DFT results

the aqueous cleavage of the Sc-N bond of Sc(OH)2(H2O)-NHSc(OH)2(H2O) (a cluster model of ScN) by H2O2 (keeping its O-O bond) (3 further explicit waters, etchant at 1 mol/L, a path on which the metal first binds the new group) was studied in r²SCAN-D4/SMD//B3LYP-D4 (remark: this method missed its lab check; includes the metal's uptake of water; the metal may hold too few waters; forms with a further bridge, which can be much lower, were left out), where its Gibbs energy of the reactant complex relative to the separated reactants (25 °C) equals -74.7 kJ/mol, its Gibbs energy of the first transition state relative to the separated reactants (Sc-O forms and H transfer, 25 °C) equals -48.0 kJ/mol, its Gibbs energy of the intermediate relative to the separated reactants (with the bond whole and a new group other than water on the metal, 25 °C) equals -100.5 kJ/mol, its Gibbs energy of the second transition state relative to the separated reactants (Sc-N breaks and H transfer, 25 °C) equals -52.5 kJ/mol and its Gibbs energy of the product complex relative to the separated reactants (25 °C) equals -155.1 kJ/mol.
Within rev-vdW-DF2, SiH2CH3* scission to SiHCH3* + H* on Si-terminated ZrSi2 (021) (axis convention c < a < b) is found to have a Si-H distance in the transition state (breaking bond) of 2.18 Å, a magnitude of the transition state's imaginary frequency (rigid slab) of 626 cm-1, a net Bader charge on the adsorbate in the transition state of -0.44 e and a zero-point correction to the forward barrier of -0.10 eV.
An O atom (bonded to 1 In and 3 Zn; 2.85 Å from the defect) at an O vacancy with one H 3.7 Å away (charge -1; as H on metal; the missing O was bonded to 4 Zn; the metals nearest to the vacant site are Zn at 1.3 Å, Zn at 1.7 Å, Zn at 1.7 Å, Zn at 2.8 Å and In at 3.3 Å) in amorphous ternary oxide containing indium and zinc in a mole ratio of 1 to 3 was studied in HSE06 on r²SCAN geometries (remark: such values missed their lab check; a learned potential made the glass; it may ionize in a larger cell; metals trap two of the electrons, and in HSE06 such forms are almost never as stable as charge +1; includes a lasting rearrangement of the glass), where its quadrupole coupling C_Q of ¹⁷O equals 2.44 MHz.
A C atom (in C6H18N3Zr; bonded to 3 H and N; C-N 1.45 Å; one of 5 alike) of the adsorbed product of the step Zr(NMe2)4 → Zr(NMe2)3* + NMe2* on adsorbate-free Ge(100) with buckled Ge-Ge dimers in a p(2×2) arrangement (adsorbed at a surface density of 0.78 × 10¹⁴ per cm²) was studied in HSE06 ΔSCF on r²SCAN+rVV10 geometries (remark: not checked against measurements; the product may have lower forms), where its core-level C 1s binding-energy shift (relative to C bonded to 3 H and N in gaseous Zr(NMe2)4, a mean over 8 such atoms) equals 0.19 eV.